First-principles data

| compound | functional | remark | result |
|---|---|---|---|
| Ar (100) [Fm$\bar{3}$m]/HoN (100) [Fm$\bar{3}$m] | r2SCAN+rVV10 with HSE06 band edges | 4f levels left out | barrier height for holes going from Ar to HoN -7.68 eV; barrier height for electrons going from HoN to Ar 1.91 eV |
| GaAs (110) [F$\bar{4}$3m]/Ca$_2$SnO$_4$ (010) [Pbam], lattice match 2 | r2SCAN+rVV10 with HSE06 band edges | - | barrier height for holes going from GaAs to Ca$_2$SnO$_4$ 2.60 eV; barrier height for electrons going from Ca$_2$SnO$_4$ to GaAs -0.566 eV |
| ZnCr$_2$O$_4$ (110) [Fd$\bar{3}$m]/InP (110) [F$\bar{4}$3m] | r2SCAN+rVV10 with HSE06 band edges | - | barrier height for holes going from ZnCr$_2$O$_4$ to InP -0.954 eV; barrier height for electrons going from InP to ZnCr$_2$O$_4$ 1.92 eV |
| KCl (100) [Fm$\bar{3}$m]/BeS (110) [F$\bar{4}$3m], lattice match 2 | r2SCAN+rVV10 with HSE06 band edges | - | barrier height for holes going from KCl to BeS -1.18 eV; barrier height for electrons going from BeS to KCl 1.33 eV |
| CaSnO$_3$ (0001) [R$\bar{3}$]/GaS (0001) [P6$_3$/mmc] | r2SCAN+rVV10 with HSE06 band edges | - | barrier height for holes going from CaSnO$_3$ to GaS 0.609 eV; barrier height for electrons going from GaS to CaSnO$_3$ 3.14 eV |
| Bi$_2$MgO$_6$ (101) [P4$_2$/mnm]/Ga$_2$O$_3$ (01$\bar{1}$2) [R$\bar{3}$c], lattice match 2 | r2SCAN+rVV10 with HSE06 band edges | - | barrier height for holes going from Bi$_2$MgO$_6$ to Ga$_2$O$_3$ -0.00444 eV; barrier height for electrons going from Ga$_2$O$_3$ to Bi$_2$MgO$_6$ -3.57 eV |
| NaMgF$_3$ (001) [Pnma]/Ca$_2$Ga$_2$O$_5$ (010) [Ima2] | r2SCAN+rVV10 with HSE06 band edges | - | barrier height for holes going from NaMgF$_3$ to Ca$_2$Ga$_2$O$_5$ -3.73 eV; barrier height for electrons going from Ca$_2$Ga$_2$O$_5$ to NaMgF$_3$ 1.87 eV |
| CuGaS$_2$ (110) [I$\bar{4}$2d]/Cu$_2$GeS$_3$ (010) [Cc] | r2SCAN+rVV10 with HSE06 band edges | - | barrier height for holes going from CuGaS$_2$ to Cu$_2$GeS$_3$ -0.603 eV; barrier height for electrons going from Cu$_2$GeS$_3$ to CuGaS$_2$ 0.350 eV |
| Fm-3m Xe(110) on I-42d AgInSe2(110) | r2SCAN+rVV10 with HSE06 band edges | - | barrier height for holes going from Xe to AgInSe$_2$ -2.46 eV; barrier height for electrons going from AgInSe$_2$ to Xe 3.63 eV |
| RbF (100) [Fm$\bar{3}$m]/CsF (100) [Fm$\bar{3}$m], lattice match 2 | r2SCAN+rVV10 with HSE06 band edges | - | barrier height for holes going from RbF to CsF 0.0404 eV; barrier height for electrons going from CsF to RbF 0.437 eV |
| MgF$_2$ (101) [P4$_2$/mnm]/CoF$_2$ (101) [P4$_2$/mnm] | r2SCAN+rVV10 with HSE06 band edges | - | barrier height for holes going from MgF$_2$ to CoF$_2$ -3.06 eV; barrier height for electrons going from CoF$_2$ to MgF$_2$ 1.60 eV |
| CuBr (111)A [F$\bar{4}$3m]/Zn$_3$Mo$_2$O$_9$ (001) [P2$_1$/m] | r2SCAN+rVV10 with HSE06 band edges | - | barrier height for holes going from CuBr to Zn$_3$Mo$_2$O$_9$ 2.19 eV; barrier height for electrons going from Zn$_3$Mo$_2$O$_9$ to CuBr -0.0271 eV |
| CaMg$_2$N$_2$ (10$\bar{1}$1) [P$\bar{3}$m1]/Ta$_2$O$_5$ (110) [C2/c] | r2SCAN+rVV10 with HSE06 band edges | - | barrier height for holes going from CaMg$_2$N$_2$ to Ta$_2$O$_5$ 2.70 eV; barrier height for electrons going from Ta$_2$O$_5$ to CaMg$_2$N$_2$ 1.32 eV |
| NaMgF$_3$ (001) [Pnma]/CaP (10$\bar{1}$0) [P$\bar{6}$2m] | r2SCAN+rVV10 with HSE06 band edges | - | barrier height for holes going from NaMgF$_3$ to CaP -6.46 eV; barrier height for electrons going from CaP to NaMgF$_3$ 2.12 eV |
| BaF$_2$ (110) [Fm$\bar{3}$m]/SiO$_2$ (01$\bar{1}$1) [P3$_2$21] | r2SCAN+rVV10 with HSE06 band edges | - | barrier height for holes going from BaF$_2$ to SiO$_2$ 1.29 eV; barrier height for electrons going from SiO$_2$ to BaF$_2$ 2.26 eV |
| Ama2 Sr2SnS4(100) on P42/mnm MnO2(100) | r2SCAN+rVV10 with HSE06 band edges | - | barrier height for holes going from Sr$_2$SnS$_4$ to MnO$_2$ 0.627 eV; barrier height for electrons going from MnO$_2$ to Sr$_2$SnS$_4$ 2.44 eV |
| I41/amd TiO2(101) on P2/c GdTaO4(010) | r2SCAN+rVV10 with HSE06 band edges | 4f levels left out | barrier height for holes going from TiO$_2$ to GdTaO$_4$ 0.257 eV; barrier height for electrons going from GdTaO$_4$ to TiO$_2$ -1.75 eV |
| Fm-3m CaF2(110) on R-3m RbPrSe2(10-14), fit 2 | r2SCAN+rVV10 with HSE06 band edges | 4f levels left out | barrier height for holes going from CaF$_2$ to RbPrSe$_2$ -5.05 eV; barrier height for electrons going from RbPrSe$_2$ to CaF$_2$ 1.93 eV |
| GaP (110) [F$\bar{4}$3m]/AlGaN$_2$ (100) [Pmc2$_1$] [wurtzite (11-20)], lattice match 2 | r2SCAN+rVV10 with HSE06 band edges | - | barrier height for holes going from GaP to AlGaN$_2$ 1.86 eV; barrier height for electrons going from AlGaN$_2$ to GaP -0.312 eV |
| B$_4$C (010) [Cm]/Rb$_2$CaH$_4$ (001) [I4/mmm] | r2SCAN+rVV10 with HSE06 band edges | - | barrier height for holes going from B$_4$C to Rb$_2$CaH$_4$ 1.62 eV; barrier height for electrons going from Rb$_2$CaH$_4$ to B$_4$C 0.975 eV |
| BaSe (100) [Fm$\bar{3}$m]/Rb$_2$ZnCl$_4$ (001) [Pnma] | r2SCAN+rVV10 with HSE06 band edges | - | barrier height for holes going from BaSe to Rb$_2$ZnCl$_4$ 3.16 eV; barrier height for electrons going from Rb$_2$ZnCl$_4$ to BaSe -0.139 eV |
| KMgF$_3$ (100) [Pm$\bar{3}$m]/TiO$_2$ (112) [I4$_1$/amd] | r2SCAN+rVV10 with HSE06 band edges | - | barrier height for holes going from KMgF$_3$ to TiO$_2$ -0.275 eV; barrier height for electrons going from TiO$_2$ to KMgF$_3$ 5.93 eV |
| HfS$_2$ (0001) [P$\bar{3}$m1]/Nb$_2$O$_5$ (001) [C2/c] | r2SCAN+rVV10 with HSE06 band edges | - | barrier height for holes going from HfS$_2$ to Nb$_2$O$_5$ 2.22 eV; barrier height for electrons going from Nb$_2$O$_5$ to HfS$_2$ -0.0416 eV |
| ZnSe (110) [F$\bar{4}$3m]/MgO (100) [Fm$\bar{3}$m] | r2SCAN+rVV10 with HSE06 band edges | - | barrier height for holes going from ZnSe to MgO 0.491 eV; barrier height for electrons going from MgO to ZnSe -3.86 eV |
| I-42d ZnSiAs2(110) on P-4m2 Ga2AsP(100) [zincblende (110)] | r2SCAN+rVV10 with HSE06 band edges | - | barrier height for holes going from ZnSiAs$_2$ to Ga$_2$AsP 0.0441 eV; barrier height for electrons going from Ga$_2$AsP to ZnSiAs$_2$ -0.0218 eV |
| BaSiO$_3$ (001) [P2$_1$2$_1$2$_1$]/ZnSnF$_6$ (11$\bar{2}$0) [R$\bar{3}$] | r2SCAN+rVV10 with HSE06 band edges | - | barrier height for holes going from BaSiO$_3$ to ZnSnF$_6$ 2.59 eV; barrier height for electrons going from ZnSnF$_6$ to BaSiO$_3$ 2.73 eV |
| GaSb (110) [F$\bar{4}$3m]/As$_2$Se$_3$ (010) [P2$_1$/c] | r2SCAN+rVV10 with HSE06 band edges | - | barrier height for holes going from GaSb to As$_2$Se$_3$ 1.17 eV; barrier height for electrons going from As$_2$Se$_3$ to GaSb -0.184 eV |
| P63mc CdSe(11-20) on P42/mnm MgSb2O6(001) | r2SCAN+rVV10 with HSE06 band edges | - | barrier height for holes going from CdSe to MgSb$_2$O$_6$ 1.71 eV; barrier height for electrons going from MgSb$_2$O$_6$ to CdSe -0.105 eV |
| Fd-3m Si(110) on I-42d CuBSe2(101), fit 2 | r2SCAN+rVV10 with HSE06 band edges | - | barrier height for holes going from Si to CuBSe$_2$ 0.100 eV; barrier height for electrons going from CuBSe$_2$ to Si -1.13 eV |
| RbF (100) [Fm$\bar{3}$m]/Na$_2$S (111) [Fm$\bar{3}$m], lattice match 2 | r2SCAN+rVV10 with HSE06 band edges | - | barrier height for holes going from RbF to Na$_2$S -3.70 eV; barrier height for electrons going from Na$_2$S to RbF 0.457 eV |
| GaSe (0001) [P$\bar{6}$m2]/AgScSe$_2$ (10$\bar{1}$0) [P$\bar{3}$m1] | r2SCAN+rVV10 with HSE06 band edges | - | barrier height for holes going from GaSe to AgScSe$_2$ 0.145 eV; barrier height for electrons going from AgScSe$_2$ to GaSe 0.575 eV |
| AlGa$_3$N$_4$ (010) [Cm] [wurtzite (11-20)]/AgGaS$_2$ (103) [I$\bar{4}$2d] | r2SCAN+rVV10 with HSE06 band edges | - | barrier height for holes going from AlGa$_3$N$_4$ to AgGaS$_2$ -0.574 eV; barrier height for electrons going from AgGaS$_2$ to AlGa$_3$N$_4$ 0.888 eV |